Formula  System  Theory  Bader atomic charge Q(N) of the reacting atom in the transition-state structure [e]  Bader atomic charge Q(H) of the reacting atom in the transition-state structure [e]
bare Cu(110)  reaction NH3 → NH2* + H* (dissociative adsorption), 1.08 nm² cell  r2SCAN+rVV10  -1.07  0.02